Electrons in Ti2FePtSb2 (space group I-42d, no. 122) was studied in HSE06 + SOC, where its Seebeck coefficient at 900 K (doping 1e+18 per cm³) equals -834 μV/K, its Seebeck coefficient at 900 K (doping 1e+19 per cm³) equals -646 μV/K, its Seebeck coefficient at 900 K (doping 1e+20 per cm³) equals -448 μV/K and its Seebeck coefficient at 900 K (doping 1e+21 per cm³) equals -253 μV/K.

Holes in Hg3SiS2F6 (space group P-3m1, no. 164) was studied in HSE06 + SOC, where its Seebeck coefficient at 900 K (doping 1e+18 per cm³) equals 828 μV/K, its Seebeck coefficient at 900 K (doping 1e+19 per cm³) equals 629 μV/K, its Seebeck coefficient at 900 K (doping 1e+20 per cm³) equals 432 μV/K and its Seebeck coefficient at 900 K (doping 1e+21 per cm³) equals 238 μV/K.

Electrons in Zr3AlC2 MAX phase (space group P63/mmc, no. 194) was studied in HSE06 + SOC, where its Seebeck coefficient at 900 K (doping 1e+18 per cm³) equals 13 μV/K, its Seebeck coefficient at 900 K (doping 1e+19 per cm³) equals 13 μV/K and its Seebeck coefficient at 900 K (doping 1e+20 per cm³) equals 13 μV/K.

Holes in Ba5Bi2O10 (space group Cc, no. 9) was studied in HSE06 + SOC (remark: The holes are so heavy that they may hop rather than move in bands, which the calculation assumes), where its Seebeck coefficient at 900 K (doping 1e+18 per cm³) equals 874 μV/K, its Seebeck coefficient at 900 K (doping 1e+19 per cm³) equals 675 μV/K, its Seebeck coefficient at 900 K (doping 1e+20 per cm³) equals 477 μV/K and its Seebeck coefficient at 900 K (doping 1e+21 per cm³) equals 276 μV/K.

Within r²SCAN + SOC, electrons in BiAsSe3 (space group P21/m, no. 11) (remark: The undoped crystal's own electrons and holes change the coefficient by 10 μV/K or more up to 10¹⁸ per cm³ at 300 K, up to 10¹⁹ at 600 K and up to 10²⁰ at 900 K, and the second set's often at heavier doping and lower temperature too. Those values, of which some even have their sign reversed, hang on the gap, and on giving electrons and holes the same relaxation time. r2SCAN usually makes a gap too narrow. HSE06 gives these bands a gap of 0.30 eV) is found to have a Seebeck coefficient at 900 K (doping 1e+18 per cm³) of 27 μV/K and a Seebeck coefficient at 900 K (doping 1e+19 per cm³) of -6 μV/K.

Within HSE06 + SOC, holes in SrPd3O4 (space group Pm-3n) is found to have a Seebeck coefficient at 900 K (doping 1e+18 per cm³) of -48 μV/K, a Seebeck coefficient at 900 K (doping 1e+19 per cm³) of -4 μV/K, a Seebeck coefficient at 900 K (doping 1e+20 per cm³) of 275 μV/K and a Seebeck coefficient at 900 K (doping 1e+21 per cm³) of 204 μV/K.

Within HSE06 + SOC, holes in frohbergite (FeTe2) is found to have a Seebeck coefficient at 900 K (doping 1e+18 per cm³) of 551 μV/K, a Seebeck coefficient at 900 K (doping 1e+19 per cm³) of 378 μV/K, a Seebeck coefficient at 900 K (doping 1e+20 per cm³) of 192 μV/K and a Seebeck coefficient at 900 K (doping 1e+21 per cm³) of 62 μV/K.

Within r²SCAN + SOC, holes in As2Te2Se (space group R-3m, no. 166) (remark: The undoped crystal's own electrons and holes change the coefficient by 10 μV/K or more up to 10¹⁸ per cm³ at 600 K and up to 10¹⁹ at 900 K, and the second set's often at heavier doping and lower temperature too. Those values, of which some even have their sign reversed, hang on the gap, and on giving electrons and holes the same relaxation time. r2SCAN usually makes a gap too narrow. HSE06 gives these bands a gap of 0.61 eV) is found to have a Seebeck coefficient at 900 K (doping 1e+18 per cm³) of -40 μV/K.

Within r²SCAN + SOC, electrons in Ge2As2Se5 (space group P-3m1, no. 164) (remark: The undoped crystal's own electrons and holes change the coefficient by 10 μV/K or more up to 10¹⁸ per cm³ at 600 K and up to 10¹⁹ at 900 K, and the second set's often at heavier doping and lower temperature too. Those values hang on the gap, and on giving electrons and holes the same relaxation time. r2SCAN usually makes a gap too narrow. HSE06 gives these bands a gap of 0.70 eV) is found to have a Seebeck coefficient at 900 K (doping 1e+18 per cm³) of -24 μV/K.

Holes in Sr2OI2 (space group Ibam, no. 72) was studied in HSE06 + SOC, where its Seebeck coefficient at 900 K (doping 1e+18 per cm³) equals 716 μV/K, its Seebeck coefficient at 900 K (doping 1e+19 per cm³) equals 518 μV/K, its Seebeck coefficient at 900 K (doping 1e+20 per cm³) equals 324 μV/K and its Seebeck coefficient at 900 K (doping 1e+21 per cm³) equals 146 μV/K.

Within HSE06 + SOC, holes in Sr2Ca2Bi2S (space group I4/mmm) is found to have a Seebeck coefficient at 900 K (doping 1e+18 per cm³) of 452 μV/K, a Seebeck coefficient at 900 K (doping 1e+19 per cm³) of 347 μV/K and a Seebeck coefficient at 900 K (doping 1e+20 per cm³) of 176 μV/K.

Holes in margarite (CaAl4Si2O10(OH)2) was studied in r²SCAN + SOC (remark: The holes are so heavy that they may hop rather than move in bands, which the calculation assumes), where its Seebeck coefficient at 900 K (doping 1e+18 per cm³) equals 837 μV/K, its Seebeck coefficient at 900 K (doping 1e+19 per cm³) equals 638 μV/K, its Seebeck coefficient at 900 K (doping 1e+20 per cm³) equals 440 μV/K and its Seebeck coefficient at 900 K (doping 1e+21 per cm³) equals 239 μV/K.